{"compound": "Cr3GeN", "space_group": "P-421m", "method": "DFT (r2SCAN)", "density [g/cm³]": 6.41, "energy above competing phases [meV/atom]": 33, "cohesive energy [eV/atom]": 4.14, "states at Fermi level [per eV per atom]": 0.47}
{"compound": "LiTi₂O₄", "space_group": "C2/m", "method": "DFT (r2SCAN)", "density [g/cm³]": 3.73, "energy above competing phases [meV/atom]": 46, "cohesive energy [eV/atom]": 6.24}
{"compound": "thallium indium sulfide-III", "method": "r2SCAN+rVV10", "density [g/cm³]": 6.71, "energy above competing phases [meV/atom]": -32, "cohesive energy [eV/atom]": 3.49}
{"compound": "K₂SmF₅", "space_group": "Pnma", "method": "DFT (r2SCAN)", "density [g/cm³]": 4.08, "energy above competing phases [meV/atom]": 9}